| compound | space group | system | method | result |
|---|---|---|---|---|
| BaCuO4 (100) | P-1 | top layer O, then O and O | r²SCAN | sphere-integrated magnetic moment of the topmost oxygen atoms 0.32 Bohr magnetons |
| rutile-type PdF2 | P42/mnm | (102) surface, ending in F over Pd | r²SCAN | sphere-integrated magnetic moment of the topmost palladium atoms 0.10 Bohr magnetons |
| Ba2BiCoO6 (101) | I4/mmm | top layer a half layer of Bi, then BaO2 | r²SCAN | sphere-integrated magnetic moment of the topmost cobalt atoms 1.98 Bohr magnetons |
| Sr3V2H2O5 | Immm | (001) surface, ending in O over Sr | r²SCAN | sphere-integrated magnetic moment of the topmost vanadium atoms 1.27 Bohr magnetons |
| EuPd2Si2 (001) | I4/mmm | top layer a half layer of Eu, then Si | r²SCAN | sphere-integrated magnetic moment of the topmost europium atoms 6.89 Bohr magnetons |
| Gd5Ir2 | C2/c | (100) surface, ending in Gd over Ir | r²SCAN | sphere-integrated magnetic moment of the topmost gadolinium atoms 7.29 Bohr magnetons |
| CuO9P2Zn3 (11-1) | C2/m | top layer O, then O (out of ZnO), Zn (out of ZnO) and P | r²SCAN | sphere-integrated magnetic moment of the topmost copper atoms 0.65 Bohr magnetons |
| Cu2La2O5 (110) | Pbam | top layer a half layer of O, then La | r²SCAN | sphere-integrated magnetic moment of the topmost copper atoms 0.46 Bohr magnetons |
| Co2CuNi3 (100) | P4/mmm | top layer a half layer of Ni, then Co2Cu | r²SCAN | sphere-integrated magnetic moment of the topmost nickel atoms 0.82 Bohr magnetons; sphere-integrated magnetic moment of the topmost cobalt atoms 2.06 Bohr magnetons |
| antiperovskite CCo3Mg (110) | Pm-3m | top layer a half layer of Co, then MgCoC | r²SCAN | sphere-integrated magnetic moment of the topmost cobalt atoms 1.73 Bohr magnetons |
| SrRu2O6 | P-31m | (10-10) surface, ending in 2 O over Ru | r²SCAN | sphere-integrated magnetic moment of the topmost ruthenium atoms 0.19 Bohr magnetons |
| D03 CoFe3 (111) | Fm-3m | top layer a half layer of Fe, then Fe and Co | r²SCAN | sphere-integrated magnetic moment of the topmost iron atoms 3.01 Bohr magnetons; sphere-integrated magnetic moment of the topmost cobalt atoms 1.94 Bohr magnetons |
| C15 Zn2Zr (100) | Fd-3m | top layer a half layer of Zr, then 2 Zn | r²SCAN | sphere-integrated magnetic moment of the topmost zirconium atoms 0.63 Bohr magnetons |
| Ba3Mn2PtO9 | R-3m | (10-11) surface, ending in half a plane of BaO over Ba | r²SCAN+U | sphere-integrated magnetic moment of the topmost manganese atoms 2.51 Bohr magnetons |
| CrSbSe3 (100) | Pnma | top layer Sb, then Se, Se, Cr and 2 Se | r²SCAN+rVV10 | sphere-integrated magnetic moment of the topmost chromium atoms 2.92 Bohr magnetons |
| MnSeO4·5H2O (01-1) | P-1 | top layer H (out of OH2), then H, O, OH (out of O2H), H, O (out of O2H), O, SeH2, OH (out of OH2) and H | r²SCAN+U+rVV10 | sphere-integrated magnetic moment of the topmost manganese atoms 4.22 Bohr magnetons |
| Y2Co(SO4)2(TeO3)2 | P-1 | (001) surface, ending in Y over O | r²SCAN+U | sphere-integrated magnetic moment of the topmost cobalt atoms 2.53 Bohr magnetons |
| Ba8N7Ni6 (010) | C2/c | top layer 2 Ba, then 2 N | r²SCAN | sphere-integrated magnetic moment of the topmost nickel atoms 0.31 Bohr magnetons |
| NiS6Ta3 (10-10) | P6_322 | top layer NiTa2S4, then Ta2S4 | r²SCAN | sphere-integrated magnetic moment of the topmost nickel atoms 0.62 Bohr magnetons |
| Co2Pt (001) | C2/m | top layer a half layer of Co, then Pt | r²SCAN | sphere-integrated magnetic moment of the topmost cobalt atoms 2.19 Bohr magnetons; sphere-integrated magnetic moment of the topmost platinum atoms 0.39 Bohr magnetons |
| Cl3Ti (001) | C2/c | top layer 3 Cl, then 2 Ti, pattern: 1 of 2 that end so | r²SCAN+U+rVV10 | sphere-integrated magnetic moment of the topmost titanium atoms 0.82 Bohr magnetons |
| Gd2(C3H2O6)3·6H2O (0001) | R32 | top layer 3 H, then 3 H, 3 O and Gd | r²SCAN+rVV10 | sphere-integrated magnetic moment of the topmost gadolinium atoms 6.90 Bohr magnetons |
| TaVO4 | P21/c | (001) surface, ending in 2 O over TaV | r²SCAN+U | sphere-integrated magnetic moment of the topmost vanadium atoms 1.47 Bohr magnetons |
| MnTe2S6 | C2/m | (100) surface, ending in S over Te | r²SCAN+rVV10 | sphere-integrated magnetic moment of the topmost manganese atoms 2.90 Bohr magnetons |
| TiW | P21/m | (100) surface, ending in Ti over W, Ti and W | r²SCAN | sphere-integrated magnetic moment of the topmost titanium atoms 0.45 Bohr magnetons |
| Al2Ba5ClIn2IrO13 (0001) | P6_3/mmc | top layer a half layer of BaOCl, then Al | r²SCAN | sphere-integrated magnetic moment of the topmost iridium atoms 0.80 Bohr magnetons |
| C38-type AlGeMn (001) | - | top layer Al, then Ge | r²SCAN | sphere-integrated magnetic moment of the topmost manganese atoms 3.25 Bohr magnetons |
| FeMoN2 | P63/mmc | (10-14) surface, ending in N over FeMo | r²SCAN | sphere-integrated magnetic moment of the topmost iron atoms 2.86 Bohr magnetons |
| NpPt (110) | Cmcm | top layer Np, then Pt | r²SCAN | sphere-integrated magnetic moment of the topmost neptunium atoms 3.76 Bohr magnetons |
| MnPS3 (001) | C2/m | top layer 3 S, then P | r²SCAN+rVV10 | sphere-integrated magnetic moment of the topmost manganese atoms 4.34 Bohr magnetons |
| CrKP2S7 (001) | C2 | top layer a half layer of K, then S | r²SCAN | sphere-integrated magnetic moment of the topmost chromium atoms 2.73 Bohr magnetons |
| 9R-BaMnO3 (01-12) | - | top layer a half layer of O, then Ba | r²SCAN+U | sphere-integrated magnetic moment of the topmost manganese atoms 2.38 Bohr magnetons |